At the MS-PBEl level, Ce3 Ga1 O1 in Pm-3m shows a magnetic moment of 0.39 μB/atom.

At the HSE06+D3 level, MgSc2Te4 in R-3m shows a density of 5.117 g/cm³, a mean distance to the nearest neighbour of 2.871 Å, a lattice constant a of 4.137 Å, a lattice constant c of 41.03 Å and a mean distance from the Sc site to its 6 nearest neighbours of 2.943 Å.

According to HSE, Cu1 Ga1 Ir1 Mg1 in F-43m has a volume of 14.2 Å³/atom.

According to r²SCAN, Ag1 Cu1 Ga6 Sc4 in Fmm2 has a density of states within about 0.4 eV of the Fermi level of 0.501 states/eV per atom and a highest zone-centre vibration of the computed cell of 260.5 cm⁻¹.

According to r²SCAN, F1 O3 Se1 Y1 in P21/m (+1.5% uniaxial deformation along [100]) has an energy relative to the unstrained cell of 1.671 meV/atom and a uniaxial stress, positive in tension of 2.119 GPa.

According to GLLB-SC, tetragonal CHN (at 4.5 GPa) has a computed smallest direct gap of 8.947 eV.

According to BLYP, F6 Li1 Rh1 in R-3 has a computed band gap of 0.00 eV.

At the TM level, Hf1 Rh1 Si2 in Pmn21 shows a computed band gap of 0.00 eV.

According to RS-DDH, Na2Li2CaP2 in R-3m (-2.4% uniaxial strain along [1-100]) has a computed smallest direct gap of 2.095 eV.

According to GGA-PBEsol, Bi1 Ga2 Sb5 Sn2 Zn2 in C2 has a volume of 30.8 Å³/atom.

At the r2SCAN+D3(BJ) level, As1 H1 Ra1 in R3m (remark: doubtful) shows a mean electronic relative permittivity of 6.020 and a long-wavelength refractive index (mean over directions) of 2.454.

According to GGA-PBEsol, Ga4AlAs3N2 in C2 has an electron effective mass of 0.07 m_e.